Calculated properties

Calculations on gaseous InH2Cl⁺ (doublet, cation of: chlorodihydridoindium) with ωB97X-D3(BJ) yield a shortest In-H distance (center to ligand) of 1.651 Å, a longest In-H distance (center to ligand) of 2.402 Å, a In-Cl distance of 2.207 Å, a smallest Cl-In-H angle of 90 degrees, a largest Cl-In-H angle of 173 degrees and a H-In-H angle of 98 degrees.